Within rev-vdW-DF2//r2SCAN+rVV10, the reaction Hf(NMe2)4 → Hf(NMe2)3* + NMe2* (Hf(NMe2)4 = tetrakis(dimethylamido)hafnium) at a full inhibitor layer of trimethoxy(propyl)silane (bound by Si(nPr)(OMe)3 → SiC5H13O2* + CH2O* + ½ H2; 2.0 per nm²) on bare Mo(110) surface (1.54 nm² cell) (remark: not checked against measurements; the inhibitors move aside, over an unknown barrier) is found to have a ΔE_rxn (separated reactants → adsorbed products) of 0.08 eV.
the splitting of surface-bound SiH into hydrogen and silicon adatoms on the (111) face of rhodium already carrying 7.0 SiCl per square nanometer (1.01 nm² cell) was studied in r2SCAN+rVV10//rev-vdW-DF2 (remark: not checked against measurements; the slab's lower magnetic state isn't used), where its reaction energy with each species adsorbed separately equals 0.02 eV.
Within r2SCAN+rVV10, the reaction N-H* + Si(nPr)(OMe)3 → N-Si(nPr)(OMe)2* + MeOH (Si(nPr)(OMe)3 = trimethoxy(propyl)silane) on NH2/NH3-terminated AlN(0001), with NH2 on 3/4 and NH3 on 1/4 of the topmost Al atoms (1.00 nm² cell) (remark: not checked against measurements; the polar slab has an unscreened field) is found to have a ΔE_rxn (separated reactants → adsorbed products) of 0.24 eV, an energy of the separated products relative to the separated reactants of 0.71 eV, a reaction energy from the separated reactants to the separated products, with the surface annealed of 0.50 eV and an E_des of the gaseous product of 0.47 eV.
the reaction Al(CH3CH(CH2)CH3)3Cl* → Al(CH3CH(CH2)CH3)3* + Cl* on Al-terminated Al3Ta(110) was studied in RPBE//rev-vdW-DF2 (remark: this method puts whole depositions too far uphill), where its reaction energy with each species adsorbed separately equals 0.33 eV.
the Langmuir–Hinshelwood step cyclo[CCCH2CH2CCCH2CH2](a) + O(a) → cyclo[CCCH2CH2CCCH2CH](a) + OH(a) over Ir(211) was studied in rev-vdW-DF2 (remark: not checked against measurements), where its reaction energy with each species adsorbed separately equals -0.20 eV.
Within ωB97M-V//r2SCAN+rVV10, the reaction O-H* + Ru(cymene)(chd) → O-Ru(chd)(cymene·H)* (Ru(cymene)(chd) = (1,3-cyclohexadiene)(p-cymene)ruthenium) at a full inhibitor layer of bis(dimethylamino)dimethylsilane (bound by SiMe2(NMe2)2 + H* → SiC4H12N* + C2H7N; 2.1 per nm²) on amorphous SiO2 surface with an OH density of 4.1 nm⁻² (1.45 nm² cell) (remark: not checked against measurements; one patch of a glass that a learned potential made; the slab has a lower form) is found to have a ΔE_rxn (separated reactants → adsorbed products) of 0.70 eV.
Within ωB97M-V//r2SCAN+rVV10, the reaction Si-H* + Ru(C6H6)(chd) → Si-Ru(chd)(C6H6·H)* (Ru(C6H6)(chd) = (benzene)(1,3-cyclohexadiene)ruthenium) on Si(100)-(2×1) with H-Si-Si-H surface dimers (one H per dimer atom) (1.18 nm² cell) (remark: not checked against measurements) is found to have a ΔE_rxn (separated reactants → adsorbed products) of -0.72 eV.
The reaction O-H* + O-HfBr3* → (O)2HfBr2* + HBr (later ligand exchange; following O-H* + HfBr4 → O-HfBr3* + HBr; the grafted Hf is bonded to two O and one OH of the surface) on hydroxylated m-HfO2(-111), OH_t = 2.3 nm⁻² and OH_br = 2.3 nm⁻² (t = terminal, br = bridging) (1.31 nm² cell) was studied in r2SCAN+rVV10 (remark: not checked against measurements), where its ΔE_rxn (separated products, best site found) equals 1.91 eV.
The reaction MoO2Cl2 → MoO2Cl* + Cl* at a full inhibitor layer of benzenethiol (bound by PhSH → C6H5S* + ½ H2; 2.8 per nm²) on bare (100) face of TiN (1.78 nm² cell) was studied in rev-vdW-DF2//r2SCAN+rVV10 (remark: not checked against measurements; the inhibitors move aside, over an unknown barrier), where its ΔE_rxn (separated reactants → adsorbed products) equals -2.22 eV.
SiFCH₃(a) → SiCH₃(a) + F(a) on the Ru(0001) facet was studied in RPBE//rev-vdW-DF2 (remark: not checked against measurements), where its reaction energy with each species adsorbed separately equals 0.57 eV.
scission of C2H4* into CH2CH* and H* on the (011) face of IrSi terminated by Si (axes b < a < c) was studied in r2SCAN+rVV10//rev-vdW-DF2 (remark: not checked against measurements), where its reaction energy with each species adsorbed separately equals -0.01 eV.
the reaction NH2* + O* → NH* + OH* on the Pt(111) surface was studied in rev-vdW-DF2 (remark: not checked against measurements), where its reaction energy with each species adsorbed separately equals -0.07 eV.